Computed values

Within DFT-r2SCAN, AuPdTi8Zn2 (I4/mmm) is found to have a D(E) averaged from about 0.4 eV below to about 0.4 eV above EF of 0.655 states/eV per atom.